{"compound": "free-standing (101) slab of polar orthorhombic (Pca21) ZrO2 with 12 cation layers", "system": "polar along c, added OH⁻/H⁺ ion pairs at 1 per 37 Å² cell, anion on the positive face and cation on the negative", "method": "r2SCAN+rVV10", "remark": "not checked against measurements", "mean bond length in cation layer 7 (counted from the polarization's positive face) [Å]": 2.148, "mean bond length in cation layer 8 (counted from the polarization's positive face) [Å]": 2.148, "mean bond length in cation layer 9 (counted from the polarization's positive face) [Å]": 2.148, "mean bond length in cation layer 10 (counted from the polarization's positive face) [Å]": 2.147, "mean bond length in cation layer 11 (counted from the polarization's positive face) [Å]": 2.139, "mean bond length in cation layer 12 (counted from the polarization's positive face) [Å]": 2.078}
{"compound": "substrate-free Hf0.5Zr0.5O2 film 8 cation layers thick, cut parallel to the (011) plane of the non-polar Pbcn crystal", "system": "Miller indices referred to a 4.9 × 5.7 × 5.2 Å cell, alternating Hf and Zr planes, clean surface", "method": "r2SCAN+rVV10", "remark": "not checked against measurements", "mean bond length in cation layer 7 (counted from the face with the higher vacuum level) [Å]": 2.069, "mean bond length in cation layer 8 (counted from the face with the higher vacuum level) [Å]": 2.024}